First-principles data

r²SCAN+D3(BJ) predicts that the (010) surface of Hf4NbC2N3 [Cm] (9.0 Å film) has a work function of 2.51 eV.
DFT (r2SCAN) predicts that the YScMn2CSi2 (010) surface [Cm] (thickness t = 3.7 Å) has a work function of 3.68 eV.
DFT (PBEsol) predicts that the (10-10) surface of VCu2 [P6/mmm] (14.3 Å film) has a work function of 5.15 eV.
r²SCAN+SOC predicts that the Pd3Al (101) surface [I4/mcm] (thickness t = 6.7 Å) has a work function of 4.83 eV.
GAM gives the H2V2O5 (100) surface [C2/m] (thickness t = 6.0 Å) a work function of 5.08 eV.
hybrid DFT (HSE06) gives the (010) surface of Ru2AgCu3 [Amm2] (7.5 Å film) a work function of 4.45 eV.
DFT (r2SCAN) predicts that the (10-11) surface of MgFe6Ge4 [R-3m] (4.2 Å film) (remark: doubtful) has a work function of 4.62 eV.
DFT (PBEsol) predicts that the Ni3Sn-type La3Al (0001) surface [P63/mmc] (thickness t = 8.1 Å) has a work function of 3.31 eV.